Q: What does PBEsol give for tetragonal SrCaO$_2$ in I4$_1$/amd, no. 141?
A: The conduction-band effective mass is 0.53 m₀.

Q: What does HSE06 give for monoclinic Cu$_2$In$_2$Se$_3$S in C2, no. 5?
A: The conduction-band effective mass is 0.10 m₀.